First-principles data

[r2SCAN] cubic SmRh3C (Pm-3m), (110) surface, terminated by half a layer of Rh, with SmRhC beneath: mean in-plane tensile surface stress = 2.2 N/m
[r²SCAN with HSE06 band edges] CuAlS2 (P-4m2), S vacancy: full width at half maximum of the emission band at 300 K for hole capture at charge -1 = 0.31 eV
[r²SCAN+rVV10 with HSE06 band edges] chalcopyrite InAlAs2, As vacancy, at the allowed chemical potentials that minimize its formation energy (remark: further charges may be stable): defect formation energy at the valence band maximum (q = +3) = 1.81 eV, defect formation energy at the valence band maximum (q = +2) = 1.93 eV, defect formation energy at the valence band maximum (q = +1) = 1.67 eV, defect formation energy at the valence band maximum (q = 0) = 2.83 eV, defect formation energy at the valence band maximum (q = -1) = 3.98 eV, defect formation energy at the valence band maximum (q = -2) = 5.68 eV
[HSE06] triclinic MgGe2O5 (P-1), antisite Ge on the Mg sublattice (remark: further charges may be stable): (0/2+) CTL above the VBM = 3.23 eV, (0/2+) CTL below the CBM = 1.43 eV
[r2SCAN] 2H-silver aluminium oxide, (21-30) surface, AgO2-terminated, with 2 Al beneath: mean in-plane tensile surface stress = 1.1 N/m
[r2SCAN] hexagonal Y3PtAl3Ge2 (P-62m), (0001) surface, Al3Ge2-terminated, with Y3Pt beneath: electron work function = 4.8 eV
[r²SCAN with HSE06 band edges] zinc blende gallium monoarsenide (F-43m), Co-for-Ga substitution (remark: further charges may be stable): N_unpaired (q = 0) = 2, N_unpaired (q = -1) = 3
[r²SCAN+rVV10] beta-gallium monosulfide (P63/mmc): E_above_hull = 0.0 meV atom⁻¹, cohesive energy (E_coh) = 3.83 eV/atom, ρ_calc = 3.93 g/cm³; vs expt.: density = 3.86 g/cm³ (298 K)
[r²SCAN+rVV10] α-Hg3S2Cl2 (I213), (100) surface, ending in 2 Cl over 2 Hg, from the bulk band edges: electron affinity = 5.0 eV
[r2SCAN] V7O13 (P-1), (001) surface, ending in half a plane of O over O and 2 V and, on the other side, ending in half a plane of O over O and V2O: average surface energy = 1.27 J/m2, mean tensile surface stress averaged over in-plane directions = -0.3 N/m
[r2SCAN] hexagonal ThRhSn (P-62m), (10-10) surface, terminated by half a layer of ThRhSn, with Sn beneath: electron work function = 3.8 eV
[r2SCAN] hexagonal Sc5Ge3S (P63/mcm), (0001) surface, terminated by half a layer of Sc2S, with Sc3Ge3 beneath: mean in-plane tensile surface stress = 0.2 N/m
[HSE06] cubic C (carbon) (Fd-3m), substitutional Ge adjacent to substitutional Sn (remark: Ge_C–Sn_C(0) may not be converged; shallow levels aren't counted): lowest stable charge state = 0 e
[r2SCAN] monoclinic LiLa2SbO6 (P21/c), (010) surface, O-terminated, with O beneath, from the bulk band edges: electron affinity = 1.7 eV
[r2SCAN] CuTaS3 (Pnma), (001) surface, ending in 2 S over Ta, from the bulk band edges: electron affinity = 5.2 eV
[r²SCAN with HSE06 band edges] rhombohedral Ga3O3(PO4) (R3m), O self-interstitial: N_unpaired (q = +2) = 0.00, N_unpaired (q = +1) = 1, N_unpaired (q = 0) = 0.00, N_unpaired (q = -1) = 1, N_unpaired (q = -2) = 0.00
[DD-RSH-CAM] orthorhombic La2NBr2F (Ibam), F vacancy: (0/+) CTL above the VBM = 2.81 eV, (0/+) CTL below the CBM = 1.75 eV, (-/0) CTL above the VBM = 3.80 eV, (-/0) CTL below the CBM = 0.75 eV
[r2SCAN] Y4MgZn3 (Pmmm), (011) surface, ending in Mg (out of YMg) over YZn and, on the other side, ending in Y (out of YMg) over YZn: average surface energy = 1.22 J/m2, mean tensile surface stress averaged over in-plane directions = 0.7 N/m
[HSE06] 3C-carborundum, Ag interstitial (remark: further charges may be stable): (0/+) CTL below the CBM = 0.04 eV
[HSE06] m-zirconium(IV) oxide, Sc-for-Zr substitution adjacent to an Y-for-Zr substitution (remark: the host may rearrange around Sc_Zr–Y_Zr(0)): binding energy of the complex (Sc_{Zr}[0] + Y_{Zr}[0] → (Sc_{Zr}–Y_{Zr})[0], positive if bound) = 1.36 eV
[HSE06] rhombohedral TeSe2 (R-3m), Cu interstitial (remark: further charges may be stable): (0/+) CTL above the VBM = 0.41 eV, (0/+) CTL below the CBM = 0.00 eV
[r2SCAN] orthorhombic ZrNiSi (Pnma), (001) surface, Ni-terminated, with Si beneath: electron work function = 4.3 eV
[HSE06 on a learned potential's paths] tetragonal Mg7NiO8 (P4/mmm), V_{O} migration, ion charge: -2, path: the easiest: diffusion barrier = 2.39 eV
[r2SCAN] hexagonal AlTi4N3 (P63/mmc), S at infinite dilution (remark: it replaces N; with a chemical potential of -3.5 eV for the replaced atom): heat of solution with respect to the pure elemental solute = -0.29 eV
[r2SCAN] hexagonal BaIr2In9 (P6/mmm), (0001) surface, terminated by half a layer of In, with BaIr2In3 beneath: outward relaxation of surface In atoms relative to the slab center = -0.49 Å
[PBE0] monoclinic HfZrO4 (hafnium zirconate) (Pc), Sc-for-Hf substitution adjacent to an O vacancy, ordered alloy: binding energy of the complex (Sc_{Hf}[0] + V_{O}[2+] → (Sc_{Hf}–V_{O})[2+], positive if bound) = 0.48 eV, binding energy of the complex (Sc_{Hf}[-] + V_{O}[2+] → (Sc_{Hf}–V_{O})[+], positive if bound) = 0.78 eV, binding energy of the complex (Sc_{Hf}[-] + V_{O}[+] → (Sc_{Hf}–V_{O})[0], positive if bound) = 0.44 eV, binding energy of the complex (Sc_{Hf}[-] + V_{O}[0] → (Sc_{Hf}–V_{O})[-], positive if bound) = 0.02 eV, binding energy of the complex (Sc_{Hf}[-] + V_{O}[-] → (Sc_{Hf}–V_{O})[2-], positive if bound) = -0.20 eV, binding energy of the complex (Sc_{Hf}[-] + V_{O}[2-] → (Sc_{Hf}–V_{O})[3-], positive if bound) = -0.29 eV
[r²SCAN with HSE06 band edges] monoclinic BaPd(SO4)2 (C2/m), Y-for-Ba substitution, at the allowed chemical potentials that minimize its formation energy: E_form (EF at midgap) = 1.41 eV
[r²SCAN+rVV10 with HSE06 band edges] 1T-TiS2 (P-3m1), P on S's site (remark: further charges may be stable): (-/+) CTL above the VBM = 0.03 eV, (-/+) CTL below the CBM = 0.59 eV
[r2SCAN] orthorhombic ZrPtGe (Pnma), (100) surface, Zr-terminated, with Pt beneath: surface energy σ = 2.1 J/m2
[HSE06] PbZr3O8 (I-42m), (001) surface, ending in 2 O over 2 Zr, from the bulk band edges: electron affinity = 5.2 eV
[r²SCAN+U] NiTaSbO6 (P42/mnm), configurationally random alloy: heat of mixing = 5.0 meV atom⁻¹, interaction parameter Ω = 0.090 eV per shared site, spin magnetisation per atom = 0.00 μB per atom, ρ_calc = 7.48 g/cm³, deviation from Vegard's law, (V − V_Vegard)/V_Vegard = 0.2 %
[HSE06] monoclinic B2TeO5 (C2/c): calculated 1L band gap = 5.48 eV